Computed values

According to HSE06 on r2SCAN geometries, an O atom (bonded to 2 In and 2 Ga; 3.37 Å from the defect) at interstitial H (charge +1; as a hydroxyl; nearest metals Ga at 2.3 Å, In at 2.6 Å, In at 2.6 Å, Ga at 2.7 Å and Ga at 2.7 Å) in In-Ga-O in the amorphous phase (In:Ga at. ratio 1:2) (remark: such values missed their lab check; a learned potential made the glass) has a ¹⁷O C_Q of 2.67 MHz.
At the LAK on r2SCAN geometries level, an O atom (bonded to 3 Ga at 1.86 to 2.03 Å) in Ga-Zn-O in the amorphous phase (Ga:Zn at. ratio 1:1) (no defects, quench #8) (remark: such values missed their lab check; a learned potential made the glass; the sign means little, as η is near 1) shows a ¹⁷O C_Q of 4.72 MHz.
At the r²SCAN level, an O atom (bonded to 1 In and 2 Ga; 3.03 Å from the defect) at an O vacancy holding two H (charge 0; as two H on metals; the missing O was bonded to 3 Ga; nearest metals Ga at 1.6 Å, Ga at 2.1 Å, Ga at 2.4 Å, In at 3.3 Å and Ga at 3.4 Å) in In-Ga-O in the amorphous phase (In:Ga at. ratio 1:1) (remark: such values missed their lab check; a learned potential made the glass; includes a lasting rearrangement of the glass) shows a ¹⁷O C_Q of 4.98 MHz and a quadrupolar asymmetry of 0.50.
At the r²SCAN level, an O atom (bonded to 1 Ga and 2 Zn; 3.83 Å from the defect) at an O vacancy (charge +2; the missing O was bonded to 2 Ga and 2 Zn; nearest metals Ga at 2.2 Å, Zn at 2.4 Å, Ga at 2.4 Å, Zn at 2.7 Å and Zn at 2.8 Å) in Ga-Zn-O in the amorphous phase (Ga:Zn at. ratio 2:1) (remark: such values missed their lab check; a learned potential made the glass) shows a ¹⁷O C_Q of 5.40 MHz and a quadrupolar asymmetry of 0.36.
At the r2SCAN with semicore states level, an O atom (bonded to 3 Ga at 1.83 to 2.26 Å) in amorphous phase of In-Ga-Zn-O with 1:4:1 cation stoichiometry (no defects, quench #8) (remark: such values missed their lab check; a learned potential made the glass) shows a ¹⁷O C_Q of 6.72 MHz.
At the r2SCAN with semicore states level, an O atom (bonded to 3 In at 2.03 to 2.16 Å) in In-Ga-O in the amorphous phase (In:Ga at. ratio 3:1) (no defects, quench #6) (remark: such values missed their lab check; a learned potential made the glass) shows a ¹⁷O C_Q of 5.86 MHz.
According to HSE06 on r2SCAN geometries, an O atom (bonded to 2 In, 1 Ga and 1 Zn; 2.52 Å from the defect) at an O vacancy with one H 3.6 Å away (charge -1; as H on metal; the missing O was bonded to 2 In, 1 Ga and 1 Zn; the metals nearest to the vacant site are Zn at 1.8 Å, In at 1.8 Å, Zn at 2.5 Å, In at 2.7 Å and In at 3.5 Å) in amorphous phase of In-Ga-Zn-O with 4:1:1 cation stoichiometry (remark: such values missed their lab check; a learned potential made the glass; it may ionize in a larger cell; metals trap two of the electrons, and in HSE06 such forms are almost never as stable as charge +1; the sign means little, as η is near 1) has a ¹⁷O C_Q of 3.00 MHz.
At the r²SCAN level, an O atom (bonded to 3 In and 1 Zn; 2.92 Å from the defect) at an O vacancy holding one H (charge +1; as H on metal; the missing O was bonded to 3 In and 1 Zn; nearest metals Zn at 2.0 Å, In at 2.1 Å, In at 2.2 Å, In at 2.8 Å and In at 3.5 Å) in In-Zn-O in the amorphous phase (In:Zn at. ratio 2:1) (remark: such values missed their lab check; a learned potential made the glass) shows a ¹⁷O C_Q of -1.81 MHz and a quadrupolar asymmetry of 0.85.
At the LAK on r2SCAN geometries level, an O atom (bonded to 3 Ga and 1 Zn at 1.85 to 2.14 Å) in amorphous In-Ga-Zn oxide (In:Ga:Zn = 1:2:1) (defect-free, quenched sample 7) (remark: such values missed their lab check; a learned potential made the glass) shows a ¹⁷O C_Q of -2.21 MHz.
At the r²SCAN level, an O atom (bonded to 2 In and 2 Zn; 2.87 Å from the defect) at interstitial H (charge +1; as a hydroxyl; nearest metals Zn at 2.4 Å, Ga at 2.4 Å, In at 2.4 Å, In at 2.5 Å and Zn at 2.6 Å) in amorphous phase of In-Ga-Zn-O with 5:1:3 cation stoichiometry (remark: such values missed their lab check; a learned potential made the glass) shows a ¹⁷O C_Q of -0.91 MHz and a quadrupolar asymmetry of 0.35.
At the r²SCAN level, an O atom (bonded to 3 In and 1 Zn; 2.69 Å from the defect) at an O vacancy holding two H (charge 0; as two H on metals; the missing O was bonded to 3 In and 1 Ga; nearest metals Ga at 1.9 Å, In at 2.3 Å, In at 2.4 Å, In at 2.8 Å and Zn at 3.3 Å) in amorphous InGaZnO4 of low density (5.53 g/cm³) (remark: such values missed their lab check; a learned potential made the glass; includes a lasting rearrangement of the glass) shows a ¹⁷O C_Q of 3.26 MHz and a quadrupolar asymmetry of 0.44.
At the r²SCAN level, an O atom (bonded to 1 In and 3 Zn; 3.62 Å from the defect) at an O vacancy (charge +2; the missing O was bonded to 3 In and 1 Zn; nearest metals In at 2.0 Å, Zn at 2.3 Å, In at 2.4 Å, In at 2.7 Å and In at 3.5 Å) in In-Zn-O in the amorphous phase (In:Zn at. ratio 1:3) (remark: such values missed their lab check; a learned potential made the glass; includes a lasting rearrangement of the glass) shows a ¹⁷O C_Q of 4.26 MHz and a quadrupolar asymmetry of 0.22.
At the r²SCAN level, an O atom (bonded to 1 In and 3 Zn; 3.46 Å from the defect) at interstitial H (charge +1; as a hydroxyl; nearest metals Zn at 2.4 Å, Zn at 2.5 Å, In at 2.7 Å, In at 2.7 Å and Zn at 3.0 Å) in In-Zn-O in the amorphous phase (In:Zn at. ratio 1:2) (remark: such values missed their lab check; a learned potential made the glass) shows a ¹⁷O C_Q of -1.77 MHz and a quadrupolar asymmetry of 0.19.
According to r²SCAN, an O atom (bonded to 2 Ga and 1 Zn; 3.51 Å from the defect) at an O vacancy (charge 0; the missing O was bonded to 2 Ga and 1 Zn; nearest metals Ga at 1.5 Å, Zn at 1.8 Å, In at 2.5 Å, Ga at 3.0 Å and Zn at 3.2 Å) in amorphous In-Ga-Zn oxide (In:Ga:Zn = 2:3:1) (remark: such values missed their lab check; a learned potential made the glass) has a ¹⁷O C_Q of 6.08 MHz and a quadrupolar asymmetry of 0.53.
At the HSE06 on r2SCAN geometries level, an O atom (bonded to 4 In; 3.71 Å from the defect) at interstitial H (charge -1; as H on metal; nearest metals In at 1.8 Å, In at 2.3 Å, In at 2.4 Å, In at 3.6 Å and In at 3.7 Å) in In-Zn-O in the amorphous phase (In:Zn at. ratio 5:1) (remark: such values missed their lab check; a learned potential made the glass; usually not the lowest form at this charge; includes a lasting rearrangement of the glass) shows a ¹⁷O C_Q of 2.54 MHz.
At the r2SCAN with semicore states level, an O atom (bonded to 1 Ga and 3 Zn at 1.83 to 2.14 Å) in amorphous Ga-Zn oxide (Ga:Zn = 1:5) (defect-free, quenched sample 3) (remark: such values missed their lab check; a learned potential made the glass) shows a ¹⁷O C_Q of -2.56 MHz.
At the LAK on r2SCAN geometries level, an O atom (bonded to 4 Zn; 3.82 Å from the defect) at an O vacancy (charge 0; the missing O was bonded to 2 Ga and 1 Zn; nearest metals Zn at 1.5 Å, Ga at 1.8 Å, Ga at 2.1 Å, Zn at 3.1 Å and Zn at 3.3 Å) in amorphous phase of In-Ga-Zn-O with 1:1:2 cation stoichiometry (remark: such values missed their lab check; a learned potential made the glass; includes a lasting rearrangement of the glass) shows a ¹⁷O C_Q of -2.58 MHz.
At the LAK on r2SCAN geometries level, an O atom (bonded to 3 Ga; to 2 Ga and 1 Zn without the defect; 3.95 Å from the defect) at interstitial H (charge +1; as a hydroxyl; nearest metals Ga at 2.5 Å, Ga at 2.6 Å, Ga at 2.6 Å, Ga at 2.7 Å and Ga at 3.3 Å) in amorphous Ga-Zn oxide (Ga:Zn = 5:1) (remark: such values missed their lab check; a learned potential made the glass; includes a lasting rearrangement of the glass) shows a ¹⁷O C_Q of 4.82 MHz.
At the LAK on r2SCAN geometries level, an O atom (bonded to 2 Ga and 2 Zn; 3.33 Å from the defect) at an O vacancy (charge +2; the missing O was bonded to 2 Ga and 1 Zn; nearest metals Zn at 2.8 Å, Ga at 2.9 Å, Ga at 3.0 Å, Zn at 3.0 Å and Ga at 3.3 Å) in Ga-Zn-O in the amorphous phase (Ga:Zn at. ratio 1:2) (remark: such values missed their lab check; a learned potential made the glass; includes a lasting rearrangement of the glass) shows a ¹⁷O C_Q of -2.95 MHz.
According to r²SCAN, an O atom (bonded to 2 In and 2 Ga; 2.93 Å from the defect) at interstitial H (charge -1; as a hydroxyl; nearest metals Ga at 2.4 Å, In at 2.7 Å, Ga at 2.8 Å, Ga at 3.0 Å and Ga at 3.0 Å) in amorphous phase of In-Ga-Zn-O with 3:2:1 cation stoichiometry (remark: such values missed their lab check; a learned potential made the glass; metals trap two of the electrons, and in HSE06 such forms are almost never as stable as charge +1) has a ¹⁷O C_Q of 2.74 MHz and a quadrupolar asymmetry of 0.34.
At the LAK on r2SCAN geometries level, an O atom (bonded to 3 Ga; 3.39 Å from the defect) at an O vacancy (charge +2; the missing O was bonded to 4 Ga; nearest metals Ga at 2.1 Å, Ga at 2.1 Å, Ga at 2.3 Å, Ga at 2.4 Å and Ga at 3.1 Å) in amorphous Ga₂O₃ (remark: such values missed their lab check; a learned potential made the glass) shows a ¹⁷O C_Q of 4.62 MHz.
At the r2SCAN with semicore states level, an O atom (bonded to 1 In and 3 Zn at 1.93 to 2.18 Å) in In-Zn-O in the amorphous phase (In:Zn at. ratio 1:5) (no defects, quench #3) (remark: such values missed their lab check; a learned potential made the glass) shows a ¹⁷O C_Q of -4.61 MHz.
At the LAK on r2SCAN geometries level, an O atom (bonded to 1 In and 2 Ga at 1.83 to 2.12 Å) in In-Ga-O in the amorphous phase (In:Ga at. ratio 1:5) (no defects, quench #4) (remark: such values missed their lab check; a learned potential made the glass) shows a ¹⁷O C_Q of 4.85 MHz.
At the r2SCAN with semicore states level, an O atom (bonded to 4 In at 2.13 to 2.29 Å) (the higher in coupling of 2 such) in amorphous In₂O₃ (no defects, quench #7) (remark: such values missed their lab check; a learned potential made the glass; the sign means little, as η is near 1) shows a ¹⁷O C_Q of 2.00 MHz.
According to HSE06 on r2SCAN geometries, an O atom (bonded to 1 In, 1 Ga and 1 Zn; 2.50 Å from the defect) at an O vacancy with one H 2.2 Å away (charge -1; as H on metal; the missing O was bonded to 2 In and 2 Ga; the metals nearest to the vacant site are In at 1.5 Å, Zn at 1.7 Å, In at 2.3 Å, Ga at 2.8 Å and Ga at 3.7 Å) in amorphous phase of In-Ga-Zn-O with 4:2:3 cation stoichiometry (remark: such values missed their lab check; a learned potential made the glass; metals trap two of the electrons, and in HSE06 such forms are almost never as stable as charge +1) has a ¹⁷O C_Q of 6.15 MHz.
According to HSE06 on r2SCAN geometries, an O atom (bonded to 3 In and 1 Zn; 3.34 Å from the defect) at an O vacancy (charge +2; the missing O was bonded to 2 In and 1 Zn; nearest metals Zn at 2.2 Å, In at 2.3 Å, In at 2.4 Å, Zn at 2.7 Å and In at 3.0 Å) in amorphous phase of In-Ga-Zn-O with 3:1:2 cation stoichiometry (remark: such values missed their lab check; a learned potential made the glass; includes a lasting rearrangement of the glass) has a ¹⁷O C_Q of -2.47 MHz.
According to r²SCAN, an O atom (bonded to 1 In and 2 Ga; 3.64 Å from the defect) at interstitial H (charge -1; as H on metal; nearest metals In at 1.8 Å, In at 2.0 Å, Ga at 2.4 Å, Ga at 3.3 Å and Ga at 3.6 Å) in amorphous In-Ga oxide (In:Ga = 2:1) (remark: such values missed their lab check; a learned potential made the glass; usually not the lowest form at this charge) has a ¹⁷O C_Q of 2.84 MHz and a quadrupolar asymmetry of 0.67.
At the HSE06 on r2SCAN geometries level, an O atom (bonded to 2 In, 1 Ga and 1 Zn; 2.94 Å from the defect) at interstitial H (charge +1; as a hydroxyl; nearest metals In at 2.5 Å, In at 2.6 Å, In at 2.7 Å, Ga at 2.7 Å and Zn at 3.0 Å) in amorphous In-Ga-Zn oxide (In:Ga:Zn = 5:1:6) (remark: such values missed their lab check; a learned potential made the glass; the sign means little, as η is near 1) shows a ¹⁷O C_Q of 2.85 MHz.
At the LAK on r2SCAN geometries level, an O atom (bonded to 4 In at 2.12 to 2.36 Å) in amorphous phase of In-Ga-Zn-O with 3:1:1 cation stoichiometry (no defects, quench #5) (remark: such values missed their lab check; a learned potential made the glass) shows a ¹⁷O C_Q of 3.07 MHz.
At the r2SCAN with semicore states level, an O atom (bonded to 2 Ga and 1 Zn at 1.83 to 1.95 Å) in amorphous phase of In-Ga-Zn-O with 1:3:2 cation stoichiometry (no defects, quench #6) (remark: such values missed their lab check; a learned potential made the glass) shows a ¹⁷O C_Q of 5.68 MHz.